First-principles data

With rev-vdW-DF2, we obtain for NaSrN (P4/nmm) a D_calc of 4.01 g/cm3 and an E_compound − E_competing phases of 240 meV atom⁻¹.
With r2SCAN+rVV10, we obtain for ZrGeTe3Se (C2/m) a D_calc of 5.97 g/cm3, a crystal binding energy relative to isolated atoms of 4.06 eV atom⁻¹ and a density of states at the Fermi energy of 0.022 per eV per atom.
Calculations on Y2PaNH4 (R3m) with DFT (r2SCAN) yield a D_calc of 7.15 g/cm3, an E_compound − E_competing phases of 85 meV atom⁻¹, a crystal binding energy relative to isolated atoms of 4.55 eV atom⁻¹ and a density of states at the Fermi energy of 0.37 per eV per atom.
With DFT (r2SCAN), we obtain for Cu2SeS (P3m1) a D_calc of 5.32 g/cm3, a crystal binding energy relative to isolated atoms of 3.53 eV atom⁻¹ and a density of states at the Fermi energy of 0.742 per eV per atom.
With DFT (r2SCAN), we obtain for BaZnSb2 (I4/mmm) a D_calc of 6.11 g/cm3, an E_compound − E_competing phases of 11 meV atom⁻¹, a crystal binding energy relative to isolated atoms of 2.89 eV atom⁻¹ and a density of states at the Fermi energy of 0.13 per eV per atom. Measurements on it find a density of 6.12 g/cm³ (SrZnBi2 type, single crystal, X-ray density, X-ray diffraction).
Calculations on K3Ni(CN)3 (P63/m) with DFT (r2SCAN) yield a D_calc of 1.93 g/cm3, an E_compound − E_competing phases of 42 meV atom⁻¹ and a crystal binding energy relative to isolated atoms of 4.85 eV atom⁻¹.
Calculations on LiBaIrH6 (F-43m) with DFT (r2SCAN) yield a D_calc of 4.98 g/cm3, an E_compound − E_competing phases of 132 meV atom⁻¹ and a crystal binding energy relative to isolated atoms of 3.24 eV atom⁻¹.
Calculations on copper tungsten selenide (I-42m) with r2SCAN+rVV10 yield a D_calc of 6.33 g/cm3 and a crystal binding energy relative to isolated atoms of 4.29 eV atom⁻¹.
With DFT (r2SCAN), we obtain for Al2TeO6 (P42/mnm) a D_calc of 5.32 g/cm3, an E_compound − E_competing phases of -128 meV atom⁻¹ and a crystal binding energy relative to isolated atoms of 5.32 eV atom⁻¹.
With DFT (r2SCAN), we obtain for BaAuPb2Bi (I4mm) a D_calc of 9.68 g/cm3, an E_compound − E_competing phases of 106 meV atom⁻¹, a crystal binding energy relative to isolated atoms of 3.13 eV atom⁻¹ and a density of states at the Fermi energy of 0.41 per eV per atom.
Calculations on LuRhIn5 (P4/mmm) with DFT (r2SCAN) yield a D_calc of 9.05 g/cm3, an E_compound − E_competing phases of -15 meV atom⁻¹, a crystal binding energy relative to isolated atoms of 3.58 eV atom⁻¹ and a density of states at the Fermi energy of 0.31 per eV per atom.
With BEEF-vdW, we obtain for Ac3RuIr2Sn3 (P-62m) a D_calc of 11.11 g/cm3 and a density of states at the Fermi energy of 0.68 per eV per atom.